DFT results

crystal & symmetry & case & method & remark & result \\
\hline
TaW2Mo3C3 & Cm & neutral Mo vacancy (site 2 of 3), 27-atom cell & PBEsol & - & density of states within about 0.4 eV of the Fermi level 0.434 states/eV per atom \\
CrGaMn$_2$ & Fm$\bar{3}$m, no. 225 & neutral manganese-site vacancy, 32-site supercell & HLE17 & doubtful & density of states within about 0.4 eV of the Fermi level 0.792 states/eV per atom; spin polarisation near the Fermi level -41.40 %; net spin moment of the cell 22.22 μB; largest spin moment on one atom 3.555 μB \\
C$_3$NbTa$_5$ & P3m1, no. 156 & - & r2SCAN & - & density of states within about 0.4 eV of the Fermi level 0.260 states/eV per atom \\
Se$_4$Ta$_2$Te$_2$W & P3m1, no. 156 & iodine incorporated on the selenium sublattice (site 2 of 4), 1 in every 16 substituted & v2-sregTM & doubtful: the cells may differ in a second way, such as a distortion that only some of them made, so their differences needn't come from the stated change & density of states within about 0.4 eV of the Fermi level 0.440 states/eV per atom \\
CoNi2CuAl4 & R-3m & Ag substituting for Ni, 1 in 8 & r2SCAN & - & density of states within about 0.4 eV of the Fermi level 0.370 states/eV per atom \\
GeNi$_2$SiTa$_2$ & Pmc2$_1$, no. 26 & gallium incorporated on the silicon sublattice, 1 in every 4 substituted & PBEsol & - & density of states within about 0.4 eV of the Fermi level 0.572 states/eV per atom \\
C$_3$Ge$_6$Si$_5$ & Cm, no. 8 & boron incorporated on the carbon sublattice (next to 4 Ge), 1 in every 6 substituted & PBEsol & - & density of states within about 0.4 eV of the Fermi level 0.106 states/eV per atom \\
Mg$_2$MnRh$_3$ & P4/mmm, no. 123 & - & vdW-DF2 & - & density of states within about 0.4 eV of the Fermi level 0.741 states/eV per atom; largest spin moment on one atom 3.071 μB \\
Hf$_3$N$_4$Sc & Pm$\bar{3}$m, no. 221 & neutral hafnium-site vacancy, 32-site supercell & SCAN+rVV10 & - & density of states within about 0.4 eV of the Fermi level 0.221 states/eV per atom \\
VFe4Au & F-43m & Nb substituting for V, 1 in 4 & r2SCAN & doubtful & density of states within about 0.4 eV of the Fermi level 0.607 states/eV per atom; spin polarisation near the Fermi level -42.68 %; net spin moment of the cell 31.16 μB; largest spin moment on one atom 2.659 μB \\
AlCuPdRh & F$\bar{4}$3m, no. 216 & neutral copper-on-rhodium antisite defect, 32-site supercell & N12 & - & density of states within about 0.4 eV of the Fermi level 0.265 states/eV per atom \\
Al$_4$PdPt$_3$Sr$_2$ & P$\bar{4}$m2, no. 115 & neutral platinum-site vacancy (4-fold site), 30-site supercell & PBEsol & - & density of states within about 0.4 eV of the Fermi level 0.490 states/eV per atom \\
HfCuSn & P31m & Zn substituting for Cu, 1 in 9 & PBEsol & - & density of states within about 0.4 eV of the Fermi level 0.468 states/eV per atom \\
S$_2$SmTl & R$\bar{3}$m, no. 166 & lanthanum incorporated on the samarium sublattice, 1 in every 7 substituted & PBEsol & - & density of states within about 0.4 eV of the Fermi level 1.533 states/eV per atom; spin polarisation near the Fermi level 93.38 %; net spin moment of the cell 30.21 μB; largest spin moment on one atom 5.249 μB \\
Y3ZnAl2 & P4/mmm & - & r2SCAN+rVV10 & - & density of states within about 0.4 eV of the Fermi level 0.515 states/eV per atom \\
BiPtSe & P2$_1$3, no. 198 & tungsten incorporated on the bismuth sublattice, 1 in every 8 substituted & vdW-DF-cx & - & density of states within about 0.4 eV of the Fermi level 0.446 states/eV per atom \\